Computed values

Task: estimate the r2SCAN result for Sc5Ni4Ag [P4/mmm].
Answer: ρλ product along the least favorable axis 8.32 ×10⁻¹⁶ Ω m²

Q: What does r2SCAN give for Bi5Cu2O12 [C2/m]?
A: The local magnetic moment on Cu is 1.00 μB.